Computed values

orthorhombic Ba1 Be1 Hg2 S4 [I222, No. 23] by r2SCAN+rVV10 -> density 6.03 g/cm3, cohesive energy per atom 3.52 eV per atom
(100)-oriented monoclinic H2 N2 Th1 surface [P2_1/c, No. 14] by r2SCAN+rVV10 -> ionization energy 3.79 eV
orthorhombic Ba2 Pt2 Zn1 [Immm, No. 71] by PBE -> net spin moment 0.00 μB/atom
trigonal Al1 Cl6 Cs2 Li1 [P-3m1, No. 164] by r2SCAN+rVV10 -> E_f -2.20 eV per atom
Si: silicon with 1 O and 1 H added, and 1 Si removed, in charge state −1, structure 4f18a9 by r2SCAN -> net change in energy since the start -1.47 eV
Pd(100) homoepitaxy at 425 K and a deposition rate of 0.2 ML/s by PBE barriers and bonds in kinetic Monte Carlo -> log10(island count per cm2) 12.65, share of the seed surface remaining bare after 1 ML of growth 12.2 %
orthorhombic Cl1 Ga1 Te1 [Pnnm, No. 58] by TASK -> computed offset of the lowest direct gap above the band gap from the TASK meta-GGA 0.14 eV
monoclinic Ni1 Ra1 Si1 [C2/m, No. 12] by r2SCAN -> density 6.48 g/cm3, cohesive energy per atom 3.99 eV per atom, electronic DOS g(E_F) 0.701 per eV per atom
4 µm 4H-Al3GaN4 drift layer doped at 2×10¹⁵ cm⁻³ by Quantum ESPRESSO (PBE) -> reverse breakdown voltage V_BR 1550 V, maximum electric field at breakdown 3.96 MV/cm, common logarithm of the tunnelling current at the onset of breakdown -4.69 A/cm², electric field at α_n = 10⁴ cm⁻¹ 5.72 MV/cm, drift velocity of electrons at breakdown 0.732 10⁷ cm/s
triclinic Bi1 F8 Tl1 [P-1, No. 2] by r2SCAN+rVV10 -> atomic volume 13.8 Å³ per atom
elpasolite Cs2KInF6 by r2SCAN -> computed band gap E_g 6.58 eV
Pt4TlAs4P2 [Cc], (001) surface by RPBE -> C adsorption energy (RPBE) 3.67 eV, E_ads of CH3 (RPBE) 0.14 eV, relative adsorption energy E_ad(C) − E_ad(CH3) at the RPBE level 3.53 eV
rhombohedral lanthanum sulfide chloride [R-3m, No. 166] by r2SCAN+rVV10 -> E_f -2.67 eV per atom
tetragonal La1 Ni2 Sn2 [P4/nmm, No. 129] by r2SCAN -> net spin moment 0.00 μB/atom
orthorhombic As1 Ir1 Sc1 [Pnma, No. 62] by PBE -> E_f -0.95 eV per atom
solid solution of 30 mol% MoS2 in WS2, Nb-doped at a level of 10^20.56 cm⁻³, grown under hydrogen (10^−4 bar, 900 °C, anion share 0.75) and thermally annealed at 550 °C by VASP (PBEsol) (remark: hydrogen from H2 or its compound with the anion, whichever gives it the lower chemical potential; in holes, at the solubility limit) -> log10 of the doping limit per cubic centimeter 20.79